Simulation summary

PW91 predicts that YMn₆Sn₂Si₂Ge₂ [P6/mmm, No. 191] (remark: doubtful: it includes the strain energy of another functional's geometry) has an energy of mixing from YMn6Sn4Ge2 and YMn6Si4Ge2 in the P6/mmm structure of 65.77 meV/atom.